{"compound": "Al2GaScO6", "space_group": "Pna2_1", "method": "G0W0 with the Bethe-Salpeter equation (from r2SCAN)", "calculated G0W0+BSE optical gap [eV]": 6.13, "lowest zero-momentum exciton energy EX (G0W0/BSE) [eV]": 6.13, "calculated exciton binding energy Eb accounted for in the optical band gap [eV]": 0.52}
{"compound": "MnSr2N3", "space_group": "Cmcm", "method": "a test of r2SCAN's magnetic order (no splitting calculated)", "remark": "not an altermagnet", "mean AM spin splitting at the HSE06 level [eV]": 0.000}
{"compound": "Bi2ZnFeTe5", "space_group": "P-3m1", "method": "HSE06+D3", "atomic volume [Å³ per atom]": 29}
{"compound": "MgYAsS", "space_group": "P3m1", "method": "r2SCAN+rVV10", "E_f [eV per atom]": -1.7}
{"compound": "CoGd", "space_group": "R-3m", "method": "r2SCAN meta-GGA", "remark": "the magnetic order is undecided", "maximum atomic magnetic moment μ_max [Bohr magnetons]": 7.33, "saturation magnetic polarisation Js [T]": 0.00, "absolute spin polarisation at the Fermi level [%]": 0.00, "energy gain of the FM state over the most stable alternative spin configuration [meV per magnetic atom]": -47}
{"compound": "RuY2O7", "space_group": "C2/m", "method": "r2SCAN+rVV10", "atomic volume [Å³ per atom]": 14}
{"compound": "Ag2VO8P2", "space_group": "P2_1/c", "method": "r2SCAN+U", "energy gain of the most stable altermagnetic configuration over the lowest non-altermagnetic one [meV per magnetic atom]": -1.0}
{"compound": "InCu5Te4", "space_group": "Cm", "method": "r2SCAN+rVV10", "density ρ [g/cc]": 6.70, "decomposition energy ΔEd (compound minus competing phases) [meV per atom]": 41, "E_coh [eV per atom]": 3.46, "DOS at the Fermi level [per eV per atom]": 0.10}
{"compound": "Nb2Te5", "space_group": "C2/m", "method": "r2SCAN+rVV10", "E_f [eV per atom]": -0.5}
{"compound": "Cd8O7Te", "space_group": "Fm-3m", "system": "(100) surface", "method": "r2SCAN meta-GGA", "remark": "perhaps lowered by a distortion", "surface formation energy [J/m²]": 0.3}
{"compound": "SnMn2YSi", "space_group": "I4mm", "method": "r2SCAN meta-GGA", "atomic volume [Å³ per atom]": 19}
{"compound": "MnTiSc3P5", "space_group": "R3m", "method": "r2SCAN+rVV10", "E_f [eV per atom]": -1.3}
{"compound": "Zn2CuRu", "space_group": "Cmcm", "method": "r2SCAN meta-GGA", "total magnetic moment per atom [Bohr magnetons per atom]": 0.0}
{"compound": "MoSe", "space_group": "Pmm2", "method": "r2SCAN+rVV10", "E_f [eV per atom]": -0.5, "observed": "Mo6Se6 (phase not stated): formation enthalpy -478.4 kJ/mol (298 K, fluorine combustion calorimetry)"}
{"compound": "Pd3Si", "space_group": "I-4", "method": "r2SCAN meta-GGA", "total magnetic moment per atom [Bohr magnetons per atom]": 0.0}
{"compound": "Al6Ge", "space_group": "C222", "method": "r2SCAN meta-GGA", "total magnetic moment per atom [Bohr magnetons per atom]": 0.0}
{"compound": "Ca2In5Bi", "space_group": "Pbam", "method": "r2SCAN meta-GGA", "atomic volume [Å³ per atom]": 27}
{"compound": "VIrBi2Te6", "space_group": "P2_1", "method": "r2SCAN+rVV10", "atomic volume [Å³ per atom]": 30}
{"compound": "Th2COTe", "space_group": "I-4m2", "system": "(001) surface", "method": "r2SCAN meta-GGA", "surface formation energy [J/m²]": 0.7}
{"compound": "VAgNO5", "space_group": "P2_1/m", "method": "r2SCAN+U+rVV10", "density ρ [g/cc]": 4.21, "decomposition energy ΔEd (compound minus competing phases) [meV per atom]": 61}
{"compound": "Ru3Ga4O12", "space_group": "P2_1/c", "method": "r2SCAN meta-GGA", "E_f [eV per atom]": -1.6}
{"compound": "Co3Hf2As", "space_group": "P6_3/mmc", "method": "r2SCAN meta-GGA", "atomic volume [Å³ per atom]": 14}
{"compound": "LaBaO2", "space_group": "R-3m", "method": "r2SCAN+rVV10", "density ρ [g/cc]": 6.84, "decomposition energy ΔEd (compound minus competing phases) [meV per atom]": 37, "E_coh [eV per atom]": 6.06, "DOS at the Fermi level [per eV per atom]": 0.33}
{"compound": "Mg2OCN2", "space_group": "C2/m", "method": "r2SCAN+rVV10", "decomposition energy ΔEd (compound minus competing phases) [meV per atom]": 35, "E_coh [eV per atom]": 5.47}